Simulation summary

crystal, symmetry, case, functional, remark, result
monoclinic InGaZnO4 (indium gallium zinc oxide), P2/m, "Si(Ga)–Li(Zn) center, Ga and Zn ordered in rows, charge 0, atom: Li with 5 O at 1.95 to 2.41 Å, part of the defect", HSE06 ΔSCF on r2SCAN geometries, "such values missed their lab check, which had only other elements", Li 1s binding energy minus that of lithium substituting for zinc in charge state -1 0.62 eV
ZnO (zinc monoxide), -, "Mg(Zn)–Li(Zn) center, charge -1, atom: Li with 4 O at 1.97 to 1.98 Å, part of the defect", r2SCAN ΔSCF, "such values missed their lab check, which had only other elements", "Li 1s binding energy minus that of lithium substituting for zinc in charge state -1 0.01 eV; Li 1s BE shift due to initial-state effects, relative to the Li-on-Zn defect at q = -1 0.00 eV; final-state screening term in ΔEB(Li 1s) relative to Li_Zn(q = -1) 0.01 eV"